Formula & System & Functional & Remark & Result \\
\hline
SiF$_{3}$CH$_{3}$* -> SiF$_{2}$CH$_{3}$* + F* on PtSi(011) with Si termination, in the b < a < c setting & - & r²SCAN+rVV10//rev-vdW-DF2 & not checked against measurements & reaction energy (each species adsorbed separately) -1.17 eV \\
aqueous cleavage of the Si-O bond of Si(CH(CH3)2)(OH)2-OSiH3 (a cluster model of a low-k film or a silane's monolayer) by HF & with 3 extra explicit water molecules and 1 M etchant, via an associative route & ωB97M-V/C-PCM//B3LYP-D4 & this method missed its lab check & Gibbs energy barrier at 25 °C (largest rise from the reactants or any minimum reached first) 73.5 kJ/mol; log10 of the Eyring rate per bond in s⁻¹ (25 °C, 1 mol/L of etchant) -0.1 \\